Calculated properties

YZnGa3 in I4mm, #107 by PBEsol → theoretical density 6.672 g/cm³, average nearest-neighbor distance ⟨dNN⟩ 2.567 Å, a-axis length 4.157 Å, cell length c 10.47 Å, average distance from the Y site to its 16 nearest neighbors 3.254 Å
Ir2Ni in P-3m1, #164 by MACE-MPA-0 (machine-learned potential) → lowest zone-centre optic mode frequency (negative when imaginary) 89.88 cm⁻¹
Pb3CdS2Se2 in R3m, #160, ε_[11-20] = -4.5%, uniaxial by HSE06 → mean transverse strain ε_trans 2.786 %
CaScCu2Pb2 in P-3m1, +1% biaxial strain in the (0001) plane by SevenNet-0 (machine-learned potential) → strain energy Es 1.698 meV atom⁻¹, mean in-plane normal stress in the tension-positive convention 1.159 GPa
Bi2RuAlO6 in R-3, #148 by TM → V/N 11.6 Å³ per atom
MoAu2Cu in P4/mmm by mBEEF → density of states within about 0.2 eV of the Fermi energy 0.610 states/eV per atom
Si3C in C2/m, -0.75% biaxial strain in the (001) plane by LDA → V/N 14.4 Å³ per atom
TaIr2Cu in I4/mmm, #139, +1.6% (001) biaxial strain by r²SCAN (remark: without LO-TO splitting) → highest optical phonon frequency at Γ 202 cm⁻¹